DFT results

| Compound | Symmetry | Method | Remark | Magnetic moment [μB/atom] |
|---|---|---|---|---|
| InHgCuTe3 | I-42d, tetragonal | HSE06 | - | 0.0 |
| Sr7CoRh8Te8O48 | P1 | r²SCAN | the magnetic order is undecided | 0.2 |
| ordered AgGa0.125Al0.875O2 | P1, triclinic | r2SCANh | - | 0.0 |
| MoCr7Cs24O28 | P1, triclinic | HSE06 | the magnetic order is undecided | 0.0 |